Simulation summary

spinel MgIn2O4 (space group Fd-3m, no. 227) | DFT (LDA) (remark: doubtful: it includes the strain energy of another functional's geometry) | formation energy from the elements: -2.18 eV/atom
Ca2Rh3P (space group R-3m, no. 166) | DFT-PBEsol | formation energy from the elements: -0.73 eV/atom